Computed values

Calculations on La3BiO6 (Ia-3) with hybrid DFT (HSE06) yield a computed smallest valence-to-conduction band separation at the same k-point of 3.65 eV. Calculations on rubidium rhodium telluride (Rb2Rh3Te6) (C2/m, No. 12) with r2SCAN+rVV10 yield a mean atomic volume of 31.1 A^3/atom. With r2SCAN+rVV10, we obtain for InSn2Sb (I-42d) a theoretical density of 5.59 g cm⁻³, an energy above the convex hull of competing phases of 114 meV/atom, an atomisation energy per atom of 3.08 eV/atom and a DOS(E_F) of 0.01 per eV per atom. With DFT (r2SCAN), we obtain for LiMnHfSe4 (Imma) a r2SCAN BTE mean free path Λ_50 at 50% thermal conductivity accumulation at room temperature of 26.9 nm and a fractional four-phonon contribution to the inverse lifetime of heat-carrying phonons at room temperature from Boltzmann transport theory at the r2SCAN level of 15.7 %. With r2SCANh, of the electrons alone, at long wavelengths, we obtain for silver zinc gallium selenide (AgZn2GaSe4) (I-4, No. 82) a birefringence Δn of 0.014 and a real part of the refractive index of 2.573. Calculations on a (001)-oriented Ba8Bi4H2O surface (I4/mmm, No. 139) with DFT (r2SCAN) yield a surface formation energy of 0.31 J/m2. With DFT (r2SCAN), we obtain for the (010) face of Er-Zn compound ErZn2 (Imma, No. 74) a surface formation energy of 1.40 J/m2. Calculations on barium manganese oxide (Ba3Mn2O8) (R-3m, No. 166) with harmonic phonons (r2SCAN+U, with PBEsol+U's Born charges) yield a r2SCAN+U frequency of the lowest zone-center optical mode (imaginary reported as negative) of 42 cm⁻¹, a r2SCAN+U wavenumber of the highest optical mode at Γ excluding the non-analytical term of 840 cm⁻¹, a r2SCAN+U frequency of the lowest cell-doubling zone-boundary phonon (imaginary modes listed as negative) of 27 cm⁻¹, a r2SCAN+U most negative phonon frequency (0 if no imaginary modes) of 0 cm⁻¹, a highest r2SCAN+U phonon frequency of 894 cm⁻¹ and an average phonon frequency (r2SCAN+U) of 317 cm⁻¹. With r2SCAN with the coupling to phonons, we obtain for Ti2Rh3 (I4/mmm) a linear specific heat coefficient γ_el (r2SCAN, incl. any SOC correction) of 15.21 mJ/(mol K²). With DFT (r2SCAN), we obtain for ordered ZrGe0.5Si1.5 (C2221, No. 20) a formation enthalpy of -0.52 eV/atom. With DFT (r2SCAN), we obtain for yttrium zirconium oxide (Y2ZrO5) (Cmcm, No. 63) an electronic part of the relative permittivity (ε_el) of 3.64, a lowest optical phonon frequency at Γ of 94 cm⁻¹ and a wavenumber of the highest vibrational mode at the Brillouin zone center with TO–LO splitting of 770 cm⁻¹. Calculations on platinum tin sulfide (PtSnS) (P213, No. 198) with hybrid DFT (HSE06) yield a computed energy band gap of 1.13 eV.